Crystal; Space group; Case; Theory; Remark; Result
MAX-phase CGeTi2; -; -; PBE; doubtful: the average over energy may be far from the value at the Fermi level itself, and can even change the other way; DOS within ~0.4 eV of E_F 0.417 states/eV per atom
AuO2(001); I41/amd; 4.7 Å thick film; r2SCAN; -; calculated electronic band gap 0.00 eV
Ge3Si; P63mc; (10-10) surface, 10.2 Å film, hydrogen-capped; LDA; -; electron affinity (EA) 3.81 eV
NiPt; -; (110) slab, parent-cubic {100} orientation, with a thickness of about 8 Å; PBEsol; -; "unit-cell edge length a 3.575 Å; b 3.788 Å; average nearest-neighbour interatomic distance 2.556 Å; vertical distance between the top and bottom atoms 5.622 Å"